Computed values

cubic antiperovskite Ca₃GeO in Pm3̄m, No. 221, point defect Te_Ge, sublattice concentration 1/8
functional: AM05
remark: doubtful: the k-mesh, or the interpolation on it, may be too coarse
substitution energy E_sub: -0.48 eV

InAlAsSb in Cm, No. 8, neutral point defect V_As (site 3 of 4), 32-atom simulation cell
functional: r2SCAN
avg. 1NN radial relaxation around the defect (+ outward, − inward): -0.220 Å
maximum host-atom displacement: 1.608 Å

CoNiAuCuN in Pmmm
functional: PBEsol
magnetic moment: 0.24 μ_B/atom

SrMgIrO₆ in P312, No. 149, (112̄0)-oriented surface, film 5.2 angstroms in thickness
functional: r2SCAN
γ_surf: 0.72 J m⁻²

Sr₃SeTe₂ in Immm, No. 71, (001)-oriented surface, film 13.8 angstroms in thickness
functional: r2SCAN
γ_surf: 0.61 J m⁻²

Ti4BN2 in Cmcm
functional: HSE03
near-Fermi-level density of states (DOS, window half-width ≈ 0.4 eV): 0.337 states/eV per atom

MgNi₂P₂ in I4/mmm, No. 139, point defect Co_Ni, sublattice concentration 1/10
functional: PBEsol+DMFT
maximum long-time d-shell magnetic moment in the paramagnetic phase: 0.208 μ_B
largest instantaneous d-shell magnetic moment: 1.345 μ_B

6H-ZnS, neutral point defect V_Zn (site 1 of 3), 36-atom simulation cell
functional: HSE06
remark: doubtful: the moment doesn't fit the electron count, so bands are partly filled on this k-mesh
theoretical largest Eg near the Fermi energy: 2.899 eV
theoretical energy of the lowest unoccupied state relative to the highest occupied state: 0.000 eV
net spin magnetic moment per cell: 0.998 μ_B
largest atomic spin magnetic moment: 0.294 μ_B
observed: undoped ZnS (6H, P63mc): band gap 3.84 eV

Mo₄Cr₉ in R3̄m, No. 166
functional: r2SCAN
mass density: 8.467 g/cc
mean nearest-neighbour (NN) spacing: 2.446 Å
length of lattice vector a: 4.718 Å
unit-cell edge length c: 25.99 Å
mean interatomic distance between molybdenum and its 15 nearest neighbouring atoms: 2.805 Å

Hg₃S₂Se in Cc, No. 9, point defect Sb_Hg (site 1 of 3), sublattice concentration 1/18
functional: HSE06
theoretical largest Eg near the Fermi energy: 0.594 eV
theoretical energy of the lowest unoccupied state relative to the highest occupied state: 0.000 eV

Ba₄N₂ClI in C2/m, No. 12
functional: HSE06
remark: doubtful
hole effective mass (harmonic mean over directions): 1.653 m0

La₃CSb in P6₃/mmc, No. 194, point defect Bi_Sb, sublattice concentration 1/6
functional: HSE06
substitution energy E_sub: 0.33 eV

orthorhombic-II HfO₂, point defect Pb_Hf, sublattice concentration 1/8
functional: LDA
remark: doubtful: it includes the strain energy of another functional's geometry
substitution energy E_sub: 8.88 eV

Ni4Cu4Zn in I4/mmm, (001) surface, 3.6 Å film
functional: HSE06
near-Fermi-level density of states (DOS, window half-width ≈ 0.2 eV): 0.482 states/eV per atom

VNi₈ in I4/mmm, No. 139, (100)-oriented surface, film 11.1 angstroms in thickness
functional: r2SCAN
remark: doubtful
work function Φ: 4.59 eV

Y₄Zn₃In in R3̄m, No. 166, point defect Hg_In, sublattice concentration 1/4
functional: r2SCAN
substitution energy E_sub: 0.09 eV

ScClI₂ in C2/m, No. 12, sheet, 1 ML
functional: BEEF-vdW
electron affinity: 4.35 eV

Hf₃Nb₃Si₂ in R3̄, No. 148
functional: MACE-MPA-0 (machine-learned potential)
ΔEf: -0.37 eV per atom

Mg9Si5 in P63/m, Ge substituting for Si (site 2 of 3), 1 in 10
functional: optPBE-vdW
substitution energy E_sub: -0.31 eV

HfTiN₂ in I4₁/amd, No. 141
functional: PET-OMat-S (machine-learned potential)
remark: without LO-TO splitting
highest-frequency Γ mode without LO–TO splitting: 532 cm⁻¹

wurtzite MgSe in P6₃mc, No. 186, point defect Bi_Mg, sublattice concentration 1/24
functional: r2SCAN+D3(BJ)
net spin magnetic moment per cell: 1 μ_B
largest atomic spin magnetic moment: 0.374 μ_B

RuNi4Al5 in C2/m, (100) surface, 17.8 Å film
functional: r2SCAN+rVV10
theoretical band gap: 0.00 eV

MgCd₃Zn₂Se₆ in Cm, No. 8, point defect As_Se (site 4 of 6), sublattice concentration 1/18
functional: PBEsol
substitution energy E_sub: 2.21 eV

BaSr₃Zn₈Al₂Sn₆ in Fmm2, No. 42
functional: PBEsol
mean atomic volume: 22.9 Å³ per atom

SnSiGe₂ in P1, No. 1, neutral point defect V_Ge (site 3 of 8), 32-atom simulation cell
functional: r2SCAN
theoretical energy of the lowest unoccupied state relative to the highest occupied state: 0.000 eV

VWGeSi₃ in P4mm, No. 99, (110)-oriented surface, film 11.3 angstroms in thickness
functional: r2SCAN+SOC
theoretical band gap: 0.00 eV

Co2Te2ClBr in Pmm2
functional: r2SCAN+rVV10
remark: doubtful
near-Fermi-level density of states (DOS, window half-width ≈ 0.4 eV): 0.474 states/eV per atom

YbCuSb in Cmc2₁, No. 36, point defect Sn_Sb, sublattice concentration 1/8
functional: HSE06
near-Fermi-level density of states (DOS, window half-width ≈ 0.4 eV): 0.175 states/eV per atom

Ir₂BiAsS₂ in P2₁, No. 4
functional: HSE06
theoretical band gap: 1.67 eV

Y2CuAs2 in P63/mmc
functional: SOGGA
remark: doubtful: it includes the strain energy of another functional's geometry
ΔEf: -1.20 eV per atom

In8As3Sb5 in P-1, Te substituting for Sb (site 3 of 3), 20% Te
functional: HISS+SOC
near-Fermi-level density of states (DOS, window half-width ≈ 0.4 eV): 0.369 states/eV per atom

PtPd2Al in I4/mcm
functional: r2SCAN
near-Fermi-level density of states (DOS, window half-width ≈ 0.2 eV): 0.534 states/eV per atom